{"formula": "LaRh2SiP", "sg": "I4mm", "xc": "DFT (PBEsol)", "average DOS within approximately ±0.4 eV of the Fermi level [states/eV per atom]": 0.528}
{"formula": "BaCa4Zn", "sg": "P4/mmm", "xc": "WC", "average DOS within approximately ±0.4 eV of the Fermi level [states/eV per atom]": 1.191}